According to r2SCAN, C₂GeNb₄ (Cmcm) has an orbital-resolved DOS at EF for Nb 4d (eV⁻¹ per Nb atom) of 0.57, an orbital-resolved DOS at EF for Ge 4s (eV⁻¹ per Ge atom) of 0.010, an orbital-resolved DOS at EF for Ge 4p (eV⁻¹ per Ge atom) of 0.090 and an orbital-resolved DOS at EF for C 2p (eV⁻¹ per C atom) of 0.079. At the r2SCAN level, Al₃RhTi₂ (P6₃/mmc) shows an unscreened Drude plasma energy of 2.51 eV, a lowest unscreened intraband plasma energy over electric-field directions of 2.25 eV, a lowest plasmon frequency of 18.03 eV, a −ε′/ε″ (633 nm) of 0.13, a solar absorptance αs (opaque) of 43 % and a T_vis of a 10 nm film of 25 %. According to r2SCAN+rVV10, S₄SnTl₂Zn (I4̄2m) has an electric field gradient Vzz at Tl of 1.22 ×10²¹ V/m², a quadrupole asymmetry parameter for thallium of 0.92, an electric field gradient Vzz at Zn of -2.05 ×10²¹ V/m², a quadrupole asymmetry parameter for zinc of 0.00, an unsigned quadrupole coupling constant (QCC) of Zn of 6.04 MHz and a max. NQR freq. (Zn) of 1.81 MHz. At the r2SCAN+rVV10 level, Br₈Y₅ (C2/m) shows a DOS(EF) of 0.26 per eV per atom.